Simulation summary

| crystal | symmetry | system | functional | remark | result |
|---|---|---|---|---|---|
| lithium silver bismuth iodide Li2AgBiI6 | R3, #146 | - | r2SCAN | - | mass density 5.115 g/cm³; avg. NN distance rNN 2.880 Å; a 7.622 Å; cell length c 21.14 Å; average I-site bond length (4 nearest neighbors) 3.155 Å |
| lanthanum nickel germanide LaNiGe3 | I4mm, #107 | - | HSE06 | - | softest optical mode frequency at q = 0 (negative if unstable) 104.6 cm^-1 |
| intermetallic Ti2PdAu | Fm-3m, #225 | - | TM | - | computed electronic band gap 0.00 eV |
| Ba2TlInBr5Cl | P1, #1 | - | PBEsol | - | static relative permittivity 10.4 |
| intermetallic PdCu2In | P4/mmm, #123 | - | HSEsol | - | average DOS within approximately ±0.2 eV of the Fermi level 0.303 states/eV per atom; mean Fermi velocity ⟨vF⟩ 9.358 10⁵ m/s |
| Rb6OTe2 | Fm-3m | - | MACE-MPA-0 (machine-learned potential) | - | Voigt–Reuss–Hill shear modulus 7.87 GPa; E_VRH 19.18 GPa; c11 23.82 GPa; c12 5.10 GPa; c44 7.01 GPa; Hill-averaged Poisson ratio 0.218 |
| Hf2Ti3NbN6 | P-3m1 | - | BEEF-vdW | - | mean atomic volume 10.6 Å^3/atom |
| stannite Cu2HgGeS4 | I-42m | +1% biaxial strain in the (110) plane, other dimensions held | PET-OMAD-S (machine-learned potential) | without LO-TO splitting | highest-frequency Γ mode without LO–TO splitting 351 cm^-1 |
| sodium gold aluminum fluoride NaAu2AlF6 | R-3, #148 | - | r²SCAN0 | - | mean atomic volume 12.6 Å^3/atom |
| intermetallic MgYPt2 | P4/mmm, #123 | - | r²SCAN+SOC | - | computed electronic band gap 0.00 eV |
| ordered Ga0.75Al0.25P0.25As0.75 | Pmm2, #25 | uniaxial [010] strain of +0.75% | DD-r²SCANH | - | computed minimum direct band gap 1.867 eV |
| scandium bismuth oxide ScBiO4 | P2/c, #13 | - | PBEsol | doubtful | orientationally averaged effective hole mass (harmonic average) 2.218 m₀ |